Calculated properties

Calculations on defect chalcopyrite CdIn2Te4 with GGA-PBE yield an effective mass of electrons of 0.09 m_e. Experiment gives CdIn2Te4 (I-4) an electron mass of 0.15 m_e (approximate, thermoelectric power).